DFT results

Task: estimate the hybrid DFT (HSE06) result for Mo$_{2}$Ru$_{3}$Ni (P$\bar{6}$m2, hexagonal).
Answer: min. optical phonon freq. at Γ (imag. as negative) 55.92 cm^-1

Task: estimate the DFT (PBEsol) result for Rb$_{2}$NaCaF$_{6}$ (Fm$\bar{3}$m, cubic) (pressurized to 9 GPa) (remark: doubtful: a missing or small moment may come from starting with too little spin, or none).
Answer: D(E) averaged from about 0.2 eV below to about 0.2 eV above E$_{F}$ 1.770 states/eV per atom

Task: estimate the hybrid DFT (HSE06) result for perovskite Ti$_{3}$AlC (+2.4% (001) biaxial strain) (remark: without LO-TO splitting).
Answer: highest optical phonon frequency at Γ 740 cm^-1

Q: What does PET-OMAD-S (machine-learned potential) give for BaMgAsBr (P4/nmm, tetragonal) (+2% (110) biaxial strain)?
A: The min. optical phonon freq. at Γ (imag. as negative) is 30.18 cm^-1.

Task: estimate the DFT (r2SCAN) result for Ba$_{2}$CaZn$_{3}$O$_{3}$S$_{3}$ (R3, rhombohedral) (remark: without LO-TO splitting).
Answer: highest optical phonon frequency at Γ 545 cm^-1

Q: What does DFT (PBEsol) give for AuGaSn (F$\bar{4}$3m, cubic)?
A: The bulk modulus B is 80 GPa.

Q: What does hybrid DFT (HSE06) give for SnGeSSe (R3m, rhombohedral) (+3% (0001) biaxial strain)?
A: The theoretical electronic band gap is 0.6 eV.

Task: estimate the rVV10 result for PbHgSSe (P6$_{3}$mc, hexagonal) (pressurized to 1 GPa).
Answer: average volume per atom 29 Å³ per atom

Q: What does rev-vdW-DF2 give for Au3BiS4 (I-42m) (remark: without LO-TO splitting)?
A: The highest optical phonon frequency at Γ is 270 cm^-1.

Q: What does DFT (PBEsol) give for Sr$_{2}$ScIn$_{3}$O$_{8}$ (Cm, monoclinic)?
A: The static relative permittivity is 20.

Q: What does PBEsol+U give for Ge$_{3}$CO$_{8}$ (C2, monoclinic)?
A: The theoretical E$_{g}$ (direct) is 3.968 eV.

Q: What does hybrid DFT (HSE06) give for VPd (Pmma, orthorhombic) (-0.75% uniaxial deformation along [100])?
A: The min. optical phonon freq. at Γ (imag. as negative) is -231.0 cm^-1.